crystal	space group	system	method	remark	Fermi-surface average of vF [10⁵ m/s]
rhombohedral Al-Zn compound AlZn3	R-3m	(0001) biaxial strain, ε = +3%	r2SCAN-L	doubtful	13.88
tetragonal Pd-Cu-Ag compound PdCu2Ag	P4/mmm	-	vdW-DF3-opt1	doubtful	7.975
tetragonal Pt-Cd compound PtCd3	P4/mmm	-	DFT (LDA)	doubtful	8.783
orthorhombic Pt-Au compound Pt3Au	Cmmm	-	DFT-HSE06	doubtful	5.254